Calculated properties

gaseous In(EtCp)Me, name: (ethylcyclopentadienyl)(methyl)indium | binary-encounter-Bethe (BEB) theory on G0W0 levels//ωB97X-D3(BJ) (remark: not checked against measurements) | k_iz (Maxwellian, T_e = 2 eV) 1.7e-15 m³/s | k_iz (Maxwellian, T_e = 3 eV) 9.3e-15 m³/s | k_iz (Maxwellian, T_e = 5 eV) 4.7e-14 m³/s | k_iz (Maxwellian, T_e = 10 eV) 2.1e-13 m³/s
otherwise clean GaN(11-20) surface, reaction NH3(g) + C2H5* → NH2* + C2H6(g) (exchange with a surface group; the molecule's H atom bonds to the surface group's C atom, and the rest of the molecule stays on the surface) at a surface Ga atom, H on an adjacent N, 1.14 nm² surface cell | r2SCAN+rVV10 | transition-state Bader charge of the reacting C atom -0.53 e
near-interface Ge dangling bond with three Ge back-bonds at GeO2/Ge(001), 1.5 Å into the Ge from interface 2, total charge 0, reaction: Ge• + HF → Ge-F + H | r2SCAN+rVV10 (remark: one path at one site in one model; not checked against measurements) | E(separated products) − E(separated reactants) 1.62 eV
NH2 adsorbed on bare 4H-SiC(11-20), coverage 0.93 per nm², intact | HSE06-D3//r2SCAN+rVV10 (remark: the same calculation in r2SCAN+rVV10 missed its lab check) | electronic adsorption energy ΔE_ads, exothermic negative -3.42 eV
low-cristobalite SiO2(101) carrying 4.9 single (Q³) SiOH groups per 100 Å², reaction O-H* + In(acac)3 → O-In(acac)2* + Hacac (first ligand exchange), periodic cell with a 1.63 nm² cross section | HSE06-D3(BJ)//r2SCAN+rVV10 with a ωB97M-V cluster correction (remark: not checked against measurements) | E_ads before reaction (negative = bound) -1.57 eV | energy of the separated products relative to the separated reactants -0.58 eV | reaction energy ΔE_r before product desorption, referenced to the separated reactants -1.52 eV | desorption energy of the gas-phase product 0.94 eV
one substitutional iridium atom on the titanium sublattice 2.8 Å beneath the Si/Ti-terminated (131) facet of TiSi2 in the C54 structure, indexed with a < b < c | RPBE on rescaled rev-vdW-DF2 geometries (remark: the same calculation in rev-vdW-DF2 missed its lab check on pure metals) | ΔE_sub (Ir from Ir(s), Ti to Ti(s)) 0.65 eV | segregation energy ΔE_seg referenced to a like site 4.6 Å beneath the surface (negative values favour this site) 0.25 eV
TaN (P-6m2), dissolved Sn, rich limits set by the pure elements or spontaneous vacancies, ignoring other compounds | r2SCAN (remark: not checked against measurements; this route is in doubt) | activation energy for interstitial diffusion at equilibrium under Ta-rich conditions, referenced to the most stable site 14.16 eV | activation energy for interstitial diffusion at equilibrium under N-rich conditions, referenced to the most stable site 16.82 eV
bare Mo(110), C atom (bonded to H and 2 C, and to 3 Mo of the surface) of intact adsorbed RuCp2, coverage 0.89 per nm² | r2SCAN ΔSCF on r2SCAN+rVV10 geometries (remark: not checked against measurements; partly dissociated, with a bond stretched by over 18%) | C 1s CLS (reference: C bonded to H, 2 C and Ru in RuCp2 gas, adsorbate-free surface WF added) -1.08 eV | initial-state part of the C 1s shift (relative to C bonded to H, 2 C and Ru in gaseous RuCp2, after adding the adsorbate-free surface's work function) 1.67 eV | final-state (screening) part of the C 1s shift (relative to C bonded to H, 2 C and Ru in gaseous RuCp2, after adding the adsorbate-free surface's work function) -2.75 eV
gas-phase dissociative electron attachment e⁻ + TeH(NHtBu) → TeH⁻ + NHtBu | PBE0-D3(BJ)//ωB97X-D3(BJ) (remark: not checked against measurements) | thermodynamic threshold energy at 0 K -0.09 eV
cobalt disilicide (Fm-3m), vanadium-on-Co substitution | RPBE on r2SCAN geometries (remark: not checked against measurements) | solution energy of V relative to bulk V and bulk Co 2.12 eV
the reaction cyclo[CH(SiH3)CHCHCHCH]* → (Cp)* + SiH3* on Mo/Si-terminated tetragonal MoSi2(110) | rev-vdW-DF2 (remark: not checked against measurements) | ΔE_rxn (species adsorbed separately) 0.28 eV
MgAl2O4 spinel (Fd-3m), interstitial Co | DD-RSH-CAM (remark: a lower state may be missing; this method missed its lab check on levels) | zero-phonon energy for hole capture at a centre of charge +1 6.36 eV | reorganization energy for hole capture by the q = +1 defect 1.39 eV | mean energy of the phonons coupled to hole capture by a centre of charge +1 86 meV | lower-bound Huang-Rhys factor for capture of a hole by the defect with charge +1 16.1 | classical barrier height E_b for nonradiative h⁺ capture at q = +1 4.44 eV | emission peak energy for radiative hole capture in charge state +1 4.97 eV
Co_i in amorphous Sc2O3, q = +2, E_F = E_g/2 above the VBM, average of the lowest-energy sites of all cells | HSE06 on r2SCAN geometries (remark: not checked against measurements; a learned potential made the glass) | solution energy with a gas-phase Co atom as reference -3.45 eV
Al2O3 (amorphous, 7.2 surface OH per nm²), Zr atom (in C12H33N4Zr; bonded to 4 N, and to O of the surface) of reacted Zr(NEtMe)4 (turned into C12H33N4Zr (with H from the slab, on O)), areal coverage of 0.45 per square nanometer | PBEsol ΔSCF on r2SCAN+rVV10 geometries (remark: its lab check passed, but had no case like this; one small patch, and a learned potential made the glass; the surface is metastable, as it has a lower form; its calibration, in a metal, may not carry over; other products may be lower; less sure for a transition metal in a compound) | Zr 3d5/2 core ionization energy (relative to the vacuum level of the surface with no adsorbate, calibrated using one experimental peak) 185.40 eV
the gas-phase dissociative ionization e⁻ + Nb(tBu)F4 → NbF4 + tBu⁺ + 2 e⁻ | ωB97M-V//ωB97X-D3(BJ) (remark: not checked against measurements) | thermodynamic threshold energy at 0 K 8.58 eV
O vacancy with 2 H atoms added near the interface between amorphous HfO2 and monolayer WS2, in the amorphous HfO2, 1.1 Å away from interface 1 | r2SCAN+rVV10 (remark: one site in one model; the defect moves or rebonds away from this site; a lower structure may be missing; the passivant doesn't stay bonded at the defect; not checked against measurements) | passivation energy relative to molecular H2, E_F at mid-gap of single-layer WS2, negative when exothermic -0.87 eV